HfO<sub>2</sub> [Pca2<sub>1</sub>], titanium–vacancy complex (Ti<sub>Hf</sub>–V<sub>O</sub>), charge -2, spin 1, on the O site with 4 Hf at a mean 2.18 Å, about C1 symmetry, nucleus: Hf with 6 O at 2.06 to 2.22 Å, 3.21 Å from the atom with the most spin
functional: HSE06
remark: hardly checked against measurements for such a metal; the electron may be partly the host's own; the isotropic part lacks core polarization
¹⁷⁷Hf principal hyperfine coupling constant (smallest in magnitude): -6.23 MHz
intermediate-magnitude principal value of the ¹⁷⁷Hf hyperfine tensor: -7.17 MHz
principal component of A(¹⁷⁷Hf) with the largest absolute value: -7.49 MHz

HfZrO<sub>4</sub> [Pc], silicon–tungsten complex (Si<sub>Hf</sub>–W<sub>Hf</sub>), polar orthorhombic phase, Hf and Zr in alternate (001) planes, charge +1, spin 1/2, about C1 symmetry, nucleus: Hf with 7 O at 2.02 to 2.29 Å, 3.75 Å from the atom with the most spin
functional: HSE06
remark: hardly checked against measurements for such a metal; the isotropic part lacks core polarization
¹⁷⁷Hf principal hyperfine coupling constant (smallest in magnitude): 3.90 MHz
intermediate-magnitude principal value of the ¹⁷⁷Hf hyperfine tensor: 4.06 MHz
principal component of A(¹⁷⁷Hf) with the largest absolute value: 5.27 MHz